{"formula": "amorphous Ga2O3", "case": "Ga atom (neighbours O at 1.85, 1.87, 2.00 and 2.30 Å; H at 1.58 Å; nearest metal Ga at 3.00 Å; 1.58 Å from the defect) at an O vacancy holding two H (charge 0; as two H on metals; the missing O was bonded to 3 Ga; nearest metals Ga at 1.8 Å, Ga at 1.9 Å, Ga at 2.0 Å, Ga at 2.8 Å and Ga at 3.2 Å)", "xc": "LAK ΔSCF on r2SCAN geometries", "remark": "not checked against measurements; a learned potential made the glass", "Ga 2p binding energy relative to the average for gallium in the defect-free film [eV]": -0.15}